Computed values

[r²SCAN on an unrelaxed geometry taken from a crystal] gaseous Al2Co(acac)4(OiPr)4, from the solid, SG C2/c, 2 formula units in the primitive cell: energy of S = 1/2 above S = 3/2 = 83 kJ/mol, energy of S = 5/2 above S = 3/2 = 288 kJ/mol